## TiAlN2 [I41/amd, no. 141], bound H–vacancy pair, with the vacancy on the N site,
RPBE on rescaled r2SCAN geometries results
remark: not checked against measurements
log10 of the vacancies per host atom needed to trap half of the H (100 °C): -33.3
log10 of the vacancies per host atom needed to trap half of the H (400 °C): -18.4
log10 of the vacancies per host atom needed to trap half of the H (800 °C): -11.5

## Sc3P2 [Pnma, no. 62], structure optimized with r2SCAN, axes chosen so that c > a > b
DFT (PBEsol) results
product ρλ of resistivity and mean free path (constant mean free path, along a): 45.7 ×10⁻¹⁶ Ω m²
product ρλ of resistivity and mean free path (constant mean free path, along b): 17.2 ×10⁻¹⁶ Ω m²
product ρλ of resistivity and mean free path (constant mean free path, along c): 64.4 ×10⁻¹⁶ Ω m²
product ρλ of resistivity and mean free path (constant mean free path, from the conductivity's mean over directions): 31.4 ×10⁻¹⁶ Ω m²

## gas-phase dissociative ionization e⁻ + StBu → tBu⁺ + S + 2 e⁻, parent molecule: tert-butanethiyl radical
PBE0-D3(BJ)//ωB97X-D3(BJ) results
remark: not checked against measurements
thermochemical threshold energy at 0 K: 9.64 eV

## INT2 for Ge–Si bond cleavage in Ge(SiH3)(OH)2-SiH3 (SiGe cluster model) by aqueous HF2⁻, 3 further explicit waters, etchant at 1 mol/L, associative path; at this point: with the bond broken and a new group on the center
B3LYP-D4/C-PCM results
Ge-Si distance (bond to the leaving group): 3.944 Å
Ge-F distance (new bond): 1.791 Å
angle between the new bond and the bond to the leaving group: 148 degrees

## the Σ19 (116)[1-10] symmetric tilt grain boundary in fcc Cu
LAK + Landauer transport results
remark: the same calculation in r2SCAN missed its lab check; may include another fault beside the boundary; a lower structure may exist; may depend on the cell's size
specific resistance: 0.138 fΩ m²
mean electron reflection probability: 13.4 %
Landauer conductance per area: 0.9729 ×10¹⁵ S/m²

## 4H-SiC [P63mc], F on C's site, 4H polytype, charge 0, spin 1/2, on the quasi-cubic site of C, about Cs symmetry, nucleus: F with 1 Si at 1.65 Å, part of the defect, 2.27 Å from the atom with the most spin
PBEsol on HSE06 geometries results
remark: in a test radical the isotropic part was over 25% off the all-electron value
isotropic ¹⁹F hyperfine coupling a: 133 MHz
axial ¹⁹F hyperfine coupling b (A∥ = a + 2b): 15.2 MHz

## a-In-Zn-O (In:Zn = 2:1) containing an H_i defect, 168-atom model no. 6, EF = E_CBM, chemical potential from ½H2
DD-PBE0 results
remark: a learned potential made the glass; not checked against measurements
formation energy at the most stable site (charge +1): -0.97 eV
formation energy at the most stable site (charge -1, counting only the hydride at -1): 0.87 eV

## interstitial Cu impurity in hydrogenated silicon carbonitride dielectric (amorphous SiCN:H, [H] = 21 at.%), energetically preferred site of each cell, arithmetic mean over cells
PBEsol on r2SCAN geometries results
remark: not checked against measurements; the glass is a bond-switching model; charge or spin leaves the guest in some cells; the guest binds to a flaw of the glass in some cells
transition level above valence band (+1/0): 1.13 eV

## gaseous Co(OMe), name: methoxocobalt
PBE0-D3(BJ)//ωB97X-D3(BJ) results
remark: a ground state's spin is unsure
electronic energy of the quintet relative to the triplet: 0.07 eV

## clean ruthenium (0001) surface, reaction HfCp(NMe2)3 → Hf(C5H5)(NMe2)2* + NMe2* (HfCp(NMe2)3 = (cyclopentadienyl)tris(dimethylamido)hafnium) at a full inhibitor layer of HCOOH (bound by HCOOH → CHO2* + ½ H2; 7.6 per nm²), A = 1.57 nm², P = 10 Pa
transition-state theory on optB88-vdW//r2SCAN+rVV10 results
remark: not checked against measurements; a structure isn't fully relaxed; from a constrained structure, not a true saddle; its electronic state is in doubt; the inhibitors move aside, over an unknown barrier; with estimated vibrations
log10 of the rate constant of the reaction from the adsorbed state in s⁻¹ (250 °C): -41.2

## CH3CCH2N(CH3)CH3(a) → CH3CCHN(CH3)CH3(a) + H(a) on NiAl(110)-Al/Ni
harmonic transition-state theory on RPBE//rev-vdW-DF2 results
log10 of the forward rate constant in s⁻¹ (200 °C): 7.1
log10 of the forward rate constant in s⁻¹ (300 °C): 8.2
log10 of the forward rate constant in s⁻¹ (400 °C): 9.0
log10 of the backward rate constant in s⁻¹ (300 °C, per site at unit coverages): 6.6

## ferroelectric orthorhombic hafnium oxide, diffusion of hafnium-site tungsten via hafnium vacancies, path: the lowest for long-range travel along one line, charge -2
DFT (r2SCAN) results
remark: a rival form or path lies close; not checked against measurements
lowest principal value of the saddle's elastic dipole less the ground state's orientation average (positive if it expands the crystal): -12.3 eV
middle principal value of the saddle's elastic dipole less the ground state's orientation average (positive if it expands the crystal): 0.2 eV
highest principal value of the saddle's elastic dipole less the ground state's orientation average (positive if it expands the crystal): 8.3 eV

## GaAs (F-43m) at a substitutional Ge doping level of 6.9×10²⁰ cm⁻³ (Ga-site dopant fraction x = 3.12%), periodic dopant array, charge state q = 0, cell fixed to the undoped r2SCAN lattice, local symmetry -43m
DFT (r2SCAN) results
remark: not checked against measurements
mean nearest-neighbor distance of Ge: 2.490 Å
displacement of Ge from the lattice site: 0.00 Å
mean nearest-neighbor distance of the replaced atom in the undoped host: 2.454 Å

## silicon-I, substitutional bromine (Br_Si), in the q = +1 charge state
hybrid DFT (HSE06) results
remark: rough, as its electronic state depends on the k-points
on-site force constant of Br (softest direction): 1.7 eV/Å²
on-site force constant of Br (intermediate direction): 1.7 eV/Å²
on-site force constant of Br (stiffest direction): 2.2 eV/Å²

## freestanding (110)-oriented rutile TiO2 (P42/mnm) film 4 cation layers thick, 2×1 slab, coverage of 2 NH3 per 38 Å² on each face
r2SCAN+rVV10 results
remark: not checked against measurements; sensitive to the arrangement of H; the k-mesh can miss a band edge
ionisation energy (mean of both faces): 4.73 eV
electron affinity (mean of both faces): 2.28 eV
calculated band gap (counting any surface states): 2.5 eV

## IGZO [P2/m, no. 10], tin–magnesium complex (Sn_In–Mg_Zn), Ga/Zn row ordering, q = +1, In site with 6 In–O bonds of 2.17–2.23 Å
DFT (r2SCAN) results
remark: such values missed their lab check
initial-state O 1s binding-energy shift from the perfect crystal (one atom 3.1 Å from the defect's centre, the higher in value of 2 sorts there): 0.63 eV
initial-state O 1s binding-energy shift from the perfect crystal (one atom 3.8 Å from the defect's centre, the lower in value of 2 sorts there): 0.31 eV
initial-state O 1s binding-energy shift from the perfect crystal (one atom 3.8 Å from the defect's centre, the higher in value of 2 sorts there): 0.65 eV

## beta-silicon nitride [P63/m, no. 176], carbon in an interstitial position (C_i), charge +1, C1 symmetry, local vibrational mode: the highest of 2, mainly a stretch of N-C
DFT (r2SCAN) results
share of the mode's kinetic energy (on the defect's C): 0.59
share of the mode's kinetic energy (on an N 1.36 Å from the defect's C): 0.37
angle of the motion from the c axis (for the defect's C): 67 degrees

## the gas-phase dissociative electron attachment e⁻ + Ru(allyl)Br(CO)3 → RuBr(CO)3⁻ + allyl
B2GP-PLYP-D3(BJ)//ωB97X-D3(BJ) results
remark: not checked against measurements
thermochemical threshold energy at 0 K: -0.37 eV

## amorphous mixed oxide of indium, gallium and zinc in the atomic proportions 1:1:4, H atom (neighbours Zn at 1.71 Å (which has 3 O), In at 1.98 Å (5 O); nearest O at 2.46 and 2.57 Å) at interstitial H (charge 0; as H on metal; nearest metals Zn at 1.7 Å, In at 2.0 Å, Zn at 2.7 Å, In at 2.8 Å and Zn at 3.2 Å)
DFT (r2SCAN) results
remark: a learned potential made the glass; the structure isn't a minimum in HSE06; this form is never the stable one in HSE06
net s spin on the atom (in its PAW sphere): 0.104 electrons

## an isolated pair of neutral P and W atoms, lowest electronic state found, relative to the separate atoms
scalar-relativistic r2SCAN results
remark: not checked against measurements
interaction energy (0.25 Å apart): 10303.6 eV
interaction energy (0.3 Å apart): 6556.9 eV
interaction energy (0.35 Å apart): 4387.9 eV
interaction energy (0.4 Å apart): 3048.0 eV
interaction energy (0.45 Å apart): 2161.9 eV
interaction energy (0.5 Å apart): 1553.7 eV

## antiparallel bilayer of SnSe2 on GaSe with its upper layer shifted 5/12 of the cell's long diagonal from AbbA AcB stacking, sites lettered from the bottom, anions in capitals, strained to a common lattice, AbbA BaC is at 1/3
r2SCAN+rVV10 results
remark: not checked against measurements
energy relative to AbbA BaC stacking: 8.10 meV per unit cell
interlayer spacing between the facing atomic planes: 3.306 Å
electrostatic potential step (vacuum above minus below): -54.2 mV

## SiH2(NEt2)2 adsorbed on bare Mo(110), coverage 0.65 per nm², intact
rev-vdW-DF2 results
remark: the same calculation in r2SCAN+rVV10 missed its lab check; at best metastable, as a reacted form is lower in r2SCAN+rVV10
adsorption energy (negative if bound): -3.34 eV

## gaseous ZrF3(NH2)⁻, doublet, anion of: amidotrifluorozirconium
ωB97X-D3(BJ) results
Hirshfeld charge on the Zr atom: 0.41 e
Hirshfeld charge on each F atom: -0.37 e
Hirshfeld charge on the amido ligand: -0.30 e
Hirshfeld spin population on the Zr atom: 0.92
Hirshfeld spin population on each F atom: 0.02
Hirshfeld spin population on the amido ligand: 0.03

## initially clean Al(111) after adsorption of 4.8 H atoms per nm², removal of one surface atom as AlH(g), periodic surface cell, 0.83 nm² in area
RPBE//r2SCAN+rVV10 results
remark: not checked against measurements; a rebuilt layer, which a real surface needn't reach; an upper bound
removal energy (at the easiest site found, with any ligands taken from the surface): 2.85 eV